{"compound": "Ti4Co2Ga5", "space_group": "P2/m", "method": "r2SCAN meta-GGA", "C11 [GPa]": 236, "C12 [GPa]": 64.3, "C13 [GPa]": 88.3, "C22 [GPa]": 212, "C23 [GPa]": 86.1, "C33 [GPa]": 235}